Simulation summary

rev-vdW-DF2 run on CaY2HfP4 (#10), neutral Hf_Y defect (site 1 of 2), 32-atom host supercell finished: near-Fermi-level density of states (DOS, window half-width ≈ 0.4 eV) = 0.163 states/eV per atom
r2SCAN+SOC run on TiMoAl6 (P4/mmm), neutral Ti vacancy, 32-atom cell finished: near-Fermi-level density of states (DOS, window half-width ≈ 0.4 eV) = 0.340 states/eV per atom
HSE12 run on Mg14MnGa (P-6m2) finished: max. atomic spin moment ms = 4.701 μ_B
DFT-r2SCAN run on V6CuAg3 (#38) finished: volume per atom = 14.3 Å³ per atom
DFT-HSE06 run on HgZn2SeTe2 (#1), neutral V_Te defect (site 1 of 4), 24-atom cell, μi = μi(pure element) (remark: doubtful: it includes the strain energy of another functional's geometry) finished: formation enthalpy = 1.91 eV
DFT-r2SCAN run on MnFe3PtPd (Pmm2) finished: E_form = -0.14 eV/atom
DFT-HSE06 run on Hf2As (P31m) finished: near-Fermi-level density of states (DOS, window half-width ≈ 0.4 eV) = 0.593 states/eV per atom
B1WC run on Cu3P2O8 (#146), As_P defect (site 1 of 2), 1 of 4 replaced (remark: not the ground state; doubtful) finished: theoretical largest gap near EF = 2.593 eV